{"compound": "Ba2CaTeO6", "space_group": "Fm-3m", "system": "Li on Ca's site, in the growth that favours it most", "method": "r²SCAN with HSE06 band edges", "remark": "further charges may be stable", "formation energy (E_F = E_g/2) [eV]": -0.77}